Calculated properties

With r2SCAN meta-GGA, we obtain for rhombohedral AgSScSe (R3m) an energy above the ground-state hull of 16 meV per atom, a cohesive energy of the solid of 4.45 eV/atom and a volumetric mass density of 4.90 g/cm^3.
With r2SCAN+U, we obtain for triclinic O13P3W2 (P-1) a shortest P–O distance of 1.49 Å and a shortest W–O distance of 1.69 Å.
Calculations on tetragonal AlMg4Sr5 (P4/mmm) with r2SCAN meta-GGA yield a width of the energy range where the principal components of Re ε differ in sign of 0.00 eV and an absorptive part ε2 of the interband dielectric function averaged from 800 to 2500 nm of 19.
Calculations on Sc2ZrSnB (P4/mmm) with r2SCAN meta-GGA yield a scandium electric field gradient (Vzz) of -11.1 ×10²¹ V/m², an asymmetry parameter η of the Sc EFG tensor of 0.15, a modulus of the scandium nuclear quadrupole coupling e²Qq/h of 59.2 MHz, a highest nuclear quadrupole resonance frequency of scandium of 12.7 MHz, a zirconium electric field gradient (Vzz) of -28.8 ×10²¹ V/m² and an asymmetry parameter η of the Zr EFG tensor of 0.00.